Simulation summary

At the r2SCAN+SOC level, a neutral indium self-interstitial in BaIn$_{3}$Pt (#129) (30 atoms per supercell, pure elements as reference) (remark: doubtful: it includes the strain energy of another functional's geometry) shows an E$_{f}$ of 1.11 eV.
At the optB88-vdW level, a neutral strontium-on-bismuth antisite (4-fold site) in Bi$_{2}$Pd$_{2}$Sr (#2) (30 atoms per supercell, pure elements as reference) (remark: doubtful: it includes the strain energy of another functional's geometry) shows an E$_{f}$ of -0.53 eV.
According to BEEF-vdW, a neutral antimony-site vacancy in Ga$_{6}$P$_{5}$Sb (#156) (48 atoms per supercell, pure elements as reference) (remark: doubtful: it includes the strain energy of another functional's geometry) has an E$_{f}$ of 0.53 eV.
According to SevenNet-l3i5 (machine-learned potential), a neutral selenium-site vacancy (site 1 of 8) in ordered Cd$_{0.625}$Zn$_{0.375}$Se (#156) (48 atoms per supercell, pure elements as reference) (remark: doubtful: this method may have relaxed the cell to another structure than the given one) has an E$_{f}$ of 2.45 eV.
According to r2SCAN+D4, a neutral zinc-site vacancy (site 1 of 5) in ordered Cd$_{0.375}$Zn$_{0.625}$Se (#25) (32 atoms per supercell, pure elements as reference) has an E$_{f}$ of 3.85 eV.
According to r2SCAN+D4, a neutral vacant P site (site 3 of 8) in In2GaAlP4 (Pm) (32-atom cell, from the pure elements) has an E$_{f}$ of 4.12 eV.
At the DFT-r2SCAN level, a neutral aluminum-site vacancy (next to 6 Al, 2 Mo, 2 Ni and 2 Ti) in Al$_{4}$MoNi$_{2}$Ti (#25) (32 atoms per supercell, pure elements as reference) shows an E$_{f}$ of 1.97 eV.
According to DFT-PBEsol, a neutral Zn-on-Au antisite in Y2AuZn (Fm-3m) (32-atom cell, from the pure elements) has an E$_{f}$ of 1.00 eV.
At the PET-MAD-S 1.6 (machine-learned potential) level, a neutral gallium-on-antimony antisite (next to 4 In) in As$_{3}$Ga$_{2}$In$_{4}$Sb$_{3}$ (#6) (24 atoms per supercell, pure elements as reference) shows an E$_{f}$ of 1.15 eV.
According to DFT-PBEsol, a neutral hydrogen interstitial in NTi$_{3}$Zn (#194) (30 atoms per supercell, pure elements as reference) has an E$_{f}$ of -0.39 eV.
At the PET-OMat-S (machine-learned potential) level, a neutral selenium-site vacancy (next to 3 Cr) in Cr$_{3}$GaHfSe$_{8}$ (#160) (26 atoms per supercell, pure elements as reference) shows an E$_{f}$ of 2.14 eV.
According to DFT-PBEsol, a neutral magnesium-site vacancy in CuMgSi (#157) (27 atoms per supercell, pure elements as reference) has an E$_{f}$ of 1.51 eV.
According to PET-OMat-S (machine-learned potential), a neutral antimony-on-aluminum antisite in Al$_{2}$Ga$_{2}$P$_{3}$Sb (#5) (32 atoms per supercell, pure elements as reference) has an E$_{f}$ of 2.36 eV.
At the TM level, a neutral aluminum-site vacancy (next to 6 Al and 6 Nb) in Al$_{2}$C$_{2}$Nb$_{3}$W (#156) (32 atoms per supercell, pure elements as reference) (remark: doubtful: it includes the strain energy of another functional's geometry) shows an E$_{f}$ of 3.47 eV.
According to PBEsol+D3, a neutral phosphorus-site vacancy in ordered GaP$_{0.5}$As$_{0.5}$ (#11) (32 atoms per supercell, pure elements as reference) (remark: doubtful: it includes the strain energy of another functional's geometry) has an E$_{f}$ of 2.19 eV.
According to mBEEF, a neutral selenium self-interstitial in SbSe (#12) (Sb-rich case, periodic cell with 36 atoms) (remark: doubtful: it includes the strain energy of another functional's geometry) has an E$_{f}$ of 0.97 eV.